First-principles data

- LaYCu$_2$Si$_2$ (P$\bar{3}$m1), (11$\bar{2}$0) face, 6.2 Å slab: DFT (r2SCAN) (remark: doubtful: the cells may differ in a second way, such as a distortion that only some of them made, so their differences needn't come from the stated change) work function 3.8 eV
- BaRuP (P4/nmm), (100) face, 6.0 Å slab: DFT (r2SCAN) surface energy 1.0 J/m²